DFT results

According to DFT (PBEsol), Zr4Ru (space group I4/m) has a B$_{0}$ of 120 GPa.
According to DFT (PBEsol), Ga2Al3P4As (space group Imm2) has a B$_{0}$ of 83 GPa.
At the MACE-MPA-0 (machine-learned potential) level, Pb$_{4}$Sr$_{2}$TeSe$_{5}$ (space group C2/m) shows a B$_{0}$ of 41 GPa.
According to DFT (PBEsol), Sc$_{6}$YLa (space group P$\bar{6}$m2) has a B$_{0}$ of 48 GPa.
At the DFT (PBEsol) level, Zn$_{2}$STe (space group I$\bar{4}$2d) shows a B$_{0}$ of 63 GPa.
At the MACE-MPA-0 (machine-learned potential) level, Ir$_{5}$Fe (space group Cm) shows a B$_{0}$ of 320 GPa.
According to DFT (PBEsol), In$_{3}$PAs$_{2}$ (space group Pm) has a B$_{0}$ of 58 GPa.
At the SevenNet-l3i5 (machine-learned potential) level, CaSb2O4 (space group C2/m) (remark: doubtful: it relaxed to a cell whose proportions differ from the given one's by over 8%) shows a B$_{0}$ of 22 GPa.
At the DFT (PBEsol) level, InGa2AlSe6 (space group C2/c) shows a B$_{0}$ of 57 GPa.
According to PET-OMat-S (machine-learned potential), Ni$_{3}$Co$_{4}$ (space group P6$_{3}$/m) has a B$_{0}$ of 174 GPa.
According to SG4, antifluorite Mg$_{2}$C has a B$_{0}$ of 96 GPa. As measured, it has a bulk modulus of 87 GPa (cubic).
At the DFT (PBEsol) level, InMo$_{3}$Cr$_{2}$V$_{6}$ (space group Immm) shows a B$_{0}$ of 217 GPa.
At the DFT (PBEsol) level, Hf3ZrTi4As4 (space group Amm2) shows a B$_{0}$ of 153 GPa.
At the DFT (PBEsol) level, Na4Cd4P2BiSb (space group Pm) shows a B$_{0}$ of 41 GPa.
At the r2SCAN meta-GGA level, RuMn$_{4}$Nb$_{5}$ (space group P4/mmm) shows a B$_{0}$ of 236 GPa.
According to SevenNet-0 (machine-learned potential), Ti2Co2In (space group P4/mbm) has a B$_{0}$ of 132 GPa.
According to GFN1-xTB (tight binding), GaAl$_{3}$AsP$_{2}$Bi (space group Cm) has a B$_{0}$ of 55 GPa.
At the HSE06 hybrid DFT level, ScGe (space group P2$_{1}$/m) shows a B$_{0}$ of 98 GPa.
According to DFT (PBEsol), Ga$_{5}$NiSc$_{6}$ (space group Cmmm) has a B$_{0}$ of 91 GPa.
According to MACE-MPA-0 (machine-learned potential), Fe$_{3}$RuTa$_{2}$ (space group P6$_{3}$/mmc) has a B$_{0}$ of 204 GPa.
According to DFT (PBEsol), TiSi (space group C2/c) has a B$_{0}$ of 155 GPa.
According to MACE-MPA-0 (machine-learned potential), Sn$_{6}$Co$_{4}$Y (space group I$\bar{4}$2m) has a B$_{0}$ of 100 GPa.
At the MACE-MPA-0 (machine-learned potential) level, In$_{4}$Nb$_{3}$Hf$_{5}$ (space group Cm) (remark: doubtful: it relaxed to a cell whose proportions differ from the given one's by over 8%) shows a B$_{0}$ of 117 GPa.
According to r2SCAN meta-GGA, RuNiSi (space group Pnma) has a B$_{0}$ of 258 GPa.